Calculated properties

Task: estimate the LDA result for BaCaO6RuTi [Pmmm].
Answer: ρ 6.071 g/cm3, ⟨dNN⟩ 2.075 Å, unit cell dimension a 3.807 Å, b-axis lattice constant 5.463 Å, cell length c 5.555 Å and average distance between Ba and its 12 nearest neighbours 2.765 Å

Task: estimate the PBEsol result for Hf2O8SiZr [I-4].
Answer: ρ 7.949 g/cm3, ⟨dNN⟩ 1.882 Å, unit cell dimension a 4.934 Å, cell length c 10.37 Å, average distance between Si and its 4 nearest neighbours 1.671 Å and average distance between Zr and its 4 nearest neighbours 2.025 Å